Calculated properties

When Cu3GeZn (R-3m) is calculated with DFT (r2SCAN), the electrons per atom (filled shells, Ge 4p) is 3.2 and the band centre from the Fermi level (filled shells, Ge 4p) is -3.77 eV.

When HfAgAuZn (F-43m) is calculated with DFT (r2SCAN), the electrons per atom (filled shells, Hf 5d) is 3.6, the band centre from the Fermi level (filled shells, Hf 5d) is -2.42 eV, the electrons per atom (filled shells, Ag 4d) is 9.8, the band centre from the Fermi level (filled shells, Ag 4d) is -4.96 eV, the electrons per atom (filled shells, Au 5d) is 9.5 and the band centre from the Fermi level (filled shells, Au 5d) is -5.27 eV.

We ran DFT (r2SCAN) on As4Nb3Ni4 (Pm) and found that its electrons per atom (filled shells, As 4p) is 3.7 and its band centre from the Fermi level (filled shells, As 4p) is -4.73 eV.

We ran DFT (r2SCAN) on CaMgO6Si2 diopside and found that its electrons per atom (filled shells, Si 3p) is 0.9, its band centre from the valence band top (filled shells, Si 3p) is -4.27 eV, its electrons per atom (filled shells, O 2p) is 5.3 and its band centre from the valence band top (filled shells, O 2p) is -2.45 eV.

When Ge2Mg4Sr (P42/mnm) is calculated with DFT (r2SCAN), the electrons per atom (filled shells, Ge 4s) is 1.8, the band centre from the Fermi level (filled shells, Ge 4s) is -8.52 eV, the electrons per atom (filled shells, Ge 4p) is 4.4 and the band centre from the Fermi level (filled shells, Ge 4p) is -2.37 eV.

When PSbSr2Zn (Cmc21) is calculated with r2SCAN+rVV10, the electrons per atom (filled shells, Zn 3d) is 10, the band centre from the valence band top (filled shells, Zn 3d) is -7.49 eV, the electrons per atom (filled shells, Sb 5s) is 1.8, the band centre from the valence band top (filled shells, Sb 5s) is -9.19 eV, the electrons per atom (filled shells, Sb 5p) is 4.8 and the band centre from the valence band top (filled shells, Sb 5p) is -2.10 eV.

When CrRaS2 (P4/nmm) is calculated with r2SCAN+rVV10, the electrons per atom (filled shells, Cr 3d) is 4.8, the band centre from the Fermi level (filled shells, Cr 3d) is -2.56 eV, the electrons per atom (filled shells, S 3p) is 5.1 and the band centre from the Fermi level (filled shells, S 3p) is -3.80 eV.

When BaPd2InGe (P4/nmm) is calculated with DFT (r2SCAN), the electrons per atom (filled shells, Ba 5p) is 6.0, the band centre from the Fermi level (filled shells, Ba 5p) is -13.46 eV, the electrons per atom (filled shells, Pd 4d) is 9.4, the band centre from the Fermi level (filled shells, Pd 4d) is -3.19 eV, the electrons per atom (filled shells, In 5s) is 1.3 and the band centre from the Fermi level (filled shells, In 5s) is -5.44 eV.

We ran r2SCAN+U on F6LiMoTl2 (Fm-3m) and found that its electrons per atom (filled shells, F 2p) is 5.6 and its band centre from the valence band top (filled shells, F 2p) is -4.05 eV.

When Cs2Mg2SnTe4 (C2/m) is calculated with r2SCAN+rVV10, the electrons per atom (filled shells, Cs 5p) is 6.0, the band centre from the valence band top (filled shells, Cs 5p) is -9.11 eV, the electrons per atom (filled shells, Sn 5s) is 2.0, the band centre from the valence band top (filled shells, Sn 5s) is -5.67 eV, the electrons per atom (filled shells, Sn 5p) is 1.9 and the electrons per atom (filled shells, Te 5s) is 1.8.

We ran DFT (r2SCAN) on monoclinic O4SiSm2Te and found that its electrons per atom (filled shells, Sm 5d) is 1.4, its band centre from the valence band top (filled shells, Sm 5d) is -4.38 eV, its electrons per atom (filled shells, Si 3p) is 0.8, its band centre from the valence band top (filled shells, Si 3p) is -6.60 eV, its electrons per atom (filled shells, O 2p) is 5.0 and its band centre from the valence band top (filled shells, O 2p) is -4.99 eV.

We ran DFT (r2SCAN) on Co5RuZr6 (Cmmm) and found that its electrons per atom (filled shells, Zr 4d) is 3.1, its band centre from the Fermi level (filled shells, Zr 4d) is -2.42 eV, its electrons per atom (filled shells, Co 3d) is 7.8, its band centre from the Fermi level (filled shells, Co 3d) is -2.40 eV, its electrons per atom (filled shells, Ru 4d) is 7.4 and its band centre from the Fermi level (filled shells, Ru 4d) is -2.71 eV.